DFT results

At the DFT (PBEsol) level, a Zn-for-Ag substitution (Zn(Ag)) in tetragonal AgInGa₂ (space group P4/mmm) (site fraction 1/8) shows a density of states within about 0.4 eV of the Fermi level of 0.359 states/eV per atom.

According to TM, trigonal NbGe₂ (space group P3₂12) has a density of states within about 0.4 eV of the Fermi level of 0.352 states/eV per atom.

According to DFT (r2SCAN), a neutral Ca antisite on the Zn site (Ca(Zn)) in rhombohedral SrCaNiZn (space group R3m) (28-atom simulation cell) has a density of states within about 0.4 eV of the Fermi level of 0.654 states/eV per atom.

According to DFT (r2SCAN), a Li-for-Ag substitution (Li(Ag)) (next to 3 In and 6 Sr) in trigonal SrAgIn (space group P31m) (site fraction 1/9) has a density of states within about 0.4 eV of the Fermi level of 0.560 states/eV per atom.

According to AM05, cubic ScCoCuSn (space group F4̄3m) has a density of states within about 0.4 eV of the Fermi level of 0.727 states/eV per atom.

At the HISS level, a neutral Hf antisite on the Sc site (Hf(Sc)) in hexagonal Sc₂HfZn₆ (space group P6/mmm) (27-atom simulation cell) shows a density of states within about 0.4 eV of the Fermi level of 0.470 states/eV per atom.

At the hybrid DFT (HSE06) level, trigonal Zr₆GeSb₂ (space group P31m) shows a density of states within about 0.4 eV of the Fermi level of 0.391 states/eV per atom.

According to DFT (r2SCAN), a neutral Y interstitial (Yᵢ) in monoclinic Y₈C₄Bi (space group C2/m) (26-atom simulation cell) has a density of states within about 0.4 eV of the Fermi level of 0.699 states/eV per atom.